Computed values

Within DFT (r2SCAN), KMo2Se2 [P-6m2] is found to have an E_form of -0.8 eV per atom.
V6AlGe [Pm-3] was studied in DFT (r2SCAN), where its E_form equals -0.3 eV per atom.
Within DFT (PBE), Lu2Ni3B6 [Cmmm] is found to have an E_form of -0.6 eV per atom.
Within DFT (r2SCAN), LiSc2Re3 [P63/mmc] is found to have an E_form of -0.2 eV per atom.